DFT results

* amorphous-phase MgAl2O4, reaction Mg-O + HF → Mg-F + H-O of one molecule with one Mg-O bond, one 2.2 Å bond taken as typical, Mg (attacked, 5 O neighbours) and O (leaving, 2 Al and 2 Mg neighbours at 90°, 95° and 106° to the bond), once reacted: r2SCAN+rVV10 (remark: a learned potential made the glass; other bonds change too; the molecule falls apart with no barrier) distance from the attacked Mg to the leaving O 3.10 Å, distance from the attacked Mg to the molecule's F 2.09 Å, distance from the molecule's F to the transferred H 3.60 Å, distance from the leaving O to the transferred H 0.98 Å